amorphous HfO2 with 6.7 OH per nm², reaction C5H13O3Si* + H2O → C5H14O3Si + OH* at a full inhibitor layer of trimethoxy(propyl)silane (bound by Si(nPr)(OMe)3 + H* → SiC5H13O2* + CH4O; 2.5 per nm²), 1.19 nm² cell
functional: r2SCAN+rVV10
remark: one patch of a glass that a learned potential made
O–Hf bond length of the newly formed bond in the product: 2.04 angstrom